DFT results

3C-SiC (space group F-43m), B on Si's site, charge -1, no free-carrier scattering, 1e20 defects/cm³, 300 K, relaxation-time approximation by r2SCAN + T-matrix and Boltzmann transport (remark: this method missed its lab check on dopants that give free carriers; the defect's scattering is probably a little low) -> phonon frequency f_50 at 50% of the accumulated κ_ph 4.6 THz, phonon mean free path ℓ at which the normalised accumulated κ is 50% 760 nm
alpha-aluminium oxide, Na dopant on an Al site, charge -2, no free-carrier scattering, 1e20 defects/cm³, 300 K, relaxation-time approximation by HSE06 (partly with r2SCAN force constants) + T-matrix and Boltzmann transport (remark: the same calculation in r2SCAN missed its lab check on dopants that give free carriers; the defect's scattering is probably a little low) -> phonon frequency f_50 at 50% of the accumulated κ_ph 4.4 THz, phonon mean free path ℓ at which the normalised accumulated κ is 50% 57 nm
monoclinic gallia, vacancy on the Ga sublattice, tetrahedral Ga site, charge -3, no free-carrier scattering, 1e20 defects/cm³, 300 K, relaxation-time approximation by r2SCAN + T-matrix and Boltzmann transport (remark: this method missed its lab check on dopants that give free carriers; the defect's scattering is probably a little low; the change in the bonds probably reaches beyond the atoms calculated; a lower structure may have been missed; this charge state may not be the stable one) -> phonon frequency f_50 at 50% of the accumulated κ_ph 1.9 THz, phonon mean free path ℓ at which the normalised accumulated κ is 50% 79 nm
MgO (space group Fm-3m), H on O's site, charge +1, no free-carrier scattering, 1e20 defects/cm³, 300 K, relaxation-time approximation by PBEsol (partly with r2SCAN force constants) + T-matrix and Boltzmann transport (remark: the same calculation in r2SCAN missed its lab check on dopants that give free carriers; the defect's scattering is probably a little low) -> phonon frequency f_50 at 50% of the accumulated κ_ph 6.1 THz, phonon mean free path ℓ at which the normalised accumulated κ is 50% 36 nm
cubic indium monophosphide (space group No. 216), Sb dopant on an In site, neutral, 1e20 defects/cm³, 300 K, relaxation-time approximation by r2SCAN + T-matrix and Boltzmann transport (remark: this method missed its lab check) -> phonon frequency f_50 at 50% of the accumulated κ_ph 2.0 THz, phonon mean free path ℓ at which the normalised accumulated κ is 50% 140 nm
diamond (carbon), substitutional K dopant, charge +1, 2 unpaired electrons, no free-carrier scattering, 1e20 defects/cm³, 300 K, relaxation-time approximation by r2SCAN + T-matrix and Boltzmann transport (remark: this method missed its lab check on dopants that give free carriers; leaves out scattering by the defect's spin or reorientation) -> phonon frequency f_50 at 50% of the accumulated κ_ph 4.9 THz, phonon mean free path ℓ at which the normalised accumulated κ is 50% 1600 nm
IGZO (space group No. 160), B dopant on a Ga site, ordered model, neutral, 1e20 defects/cm³, 300 K, relaxation-time approximation by r2SCAN + T-matrix and Boltzmann transport (remark: this method missed its lab check; the real, disordered material conducts heat much less well) -> phonon frequency f_50 at 50% of the accumulated κ_ph 1.4 THz, phonon mean free path ℓ at which the normalised accumulated κ is 50% 270 nm
c-boron nitride, Hf dopant on a B site, charge +1, no free-carrier scattering, 1e20 defects/cm³, 300 K, relaxation-time approximation by r2SCAN + T-matrix and Boltzmann transport (remark: this method missed its lab check on dopants that give free carriers; the defect's scattering is probably a little low) -> phonon frequency f_50 at 50% of the accumulated κ_ph 13 THz, phonon mean free path ℓ at which the normalised accumulated κ is 50% 67 nm
zinc-blende GeSi (space group F-43m), vacancy on Si's site, ordered model, charge +2, no free-carrier scattering, 1e20 defects/cm³, 300 K, relaxation-time approximation by r2SCAN + T-matrix and Boltzmann transport (remark: this method missed its lab check on dopants that give free carriers; the change in the bonds probably reaches beyond the atoms calculated; the real, disordered material conducts heat much less well; a lower structure may have been missed; this charge state may not be the stable one; rough, as an atom is too loosely held to be harmonic; sensitive to a small gap between the defect's levels) -> phonon frequency f_50 at 50% of the accumulated κ_ph 2.0 THz, phonon mean free path ℓ at which the normalised accumulated κ is 50% 53 nm
germanium-I, interstitial Zn atom, neutral, 1e20 defects/cm³, 300 K, relaxation-time approximation by r2SCAN + T-matrix and Boltzmann transport (remark: this method missed its lab check; sensitive to a small gap between the defect's levels) -> phonon frequency f_50 at 50% of the accumulated κ_ph 0.98 THz, phonon mean free path ℓ at which the normalised accumulated κ is 50% 810 nm
diamond cubic elemental silicon, interstitial Fe atom, neutral, 2 unpaired electrons, 1e20 defects/cm³, 300 K, relaxation-time approximation by r2SCAN + T-matrix and Boltzmann transport (remark: this method missed its lab check; leaves out scattering by the defect's spin or reorientation) -> phonon frequency f_50 at 50% of the accumulated κ_ph 1.7 THz, phonon mean free path ℓ at which the normalised accumulated κ is 50% 1300 nm